Computed values

| Crystal | Symmetry | Case | Theory | Remark | Result |
|---|---|---|---|---|---|
| MFM capacitor at V = 0 (film: Pca21 Hf₀.₅Zr₀.₅O₂ (111), both electrodes: Ru (0001)) | - | 6 cation planes thick, ordered alloy, at +2% biaxial strain, hcp Ru strained to fit the film, abrupt single-domain model, polarization counted from cubic fluorite | TASK on r2SCAN+rVV10 geometries | not checked against measurements | E_⊥ in the film (normal to the film plane, negative if opposing P) 1.3 MV/cm |
| amorphous InGaZnO4 (cooled at 3 K/ps) | - | Ga atom (bonded to 4 O at 1.81 to 1.92 Å) (the lower in coupling of 2 such), defect-free, quenched sample 2 | LAK on r2SCAN geometries | such values missed their lab check; a learned potential made the glass | C_Q (e²qQ/h) of ⁷¹Ga -16.5 MHz |
| α-gallium oxide | R3̄c | Si-for-Ga substitution (SiGa), defect charge +1, conc. 1E20 cm-3, temp. 300 K, relaxation-time approx., w/o free-carrier scattering | r2SCAN + T-matrix and Boltzmann transport | this method missed its lab check on dopants that give free carriers; the defect's scattering is probably a little low | vibrational frequency below which modes carry 50% of the phonon heat flux 2.5 THz; mean free path below which phonons carry 50% of the heat 68 nm |
| reaction Ir(acac)(CO)2* → Ir(acac)(CO)* + CO* on Ir(111) precovered with 5.0 O per nm² | - | 1.61 nm² cell, acac: acetylacetonate | harmonic transition-state theory on RPBE//rev-vdW-DF2 | may be too fast, as any rise to the separated fragments isn't counted | log10 of the forward rate coefficient in s⁻¹ at 200 °C 8.6; log10 of the forward rate coefficient in s⁻¹ at 300 °C 9.4; log10 of the forward rate coefficient in s⁻¹ at 400 °C 9.9; log10 of the reactive uptake coefficient at 300 °C, excluding site blocking by the layer -7.0 |